Computed values

diamond cubic silicon (space group Fd-3m, no. 227), complex formed by a substitutional indium dopant and a substitutional sulfur dopant, charge 0, spin 1/2, about C3v symmetry, nucleus: Si with 4 Si at 2.35 to 2.36 Å, 3.86 Å from the atom with the most spin, mean of 3 alike
functional: DD-PBE0 on HSE06 geometries
remark: probably depends on the cell's size; the isotropic part lacks core polarization
²⁹Si isotropic hyperfine coupling constant: -12.3 MHz
axial component b of the ²⁹Si hyperfine tensor (A∥ = a + 2b): -0.62 MHz

4H-silicon carbide (space group P6_3mc, no. 186), complex formed by aluminum incorporated on the silicon sublattice and vanadium incorporated on the silicon sublattice, 4H polytype, charge -1, spin 1/2, on the hexagonal site of Si and the quasi-cubic site of Si, about Cs symmetry, nucleus: Si with 4 C at 1.85 to 1.90 Å, 3.11 Å from the atom with the most spin, mean of 2 alike
functional: hybrid DFT (HSE06)
remark: the isotropic part lacks core polarization
²⁹Si isotropic hyperfine coupling constant: -22.7 MHz
axial component b of the ²⁹Si hyperfine tensor (A∥ = a + 2b): -1.65 MHz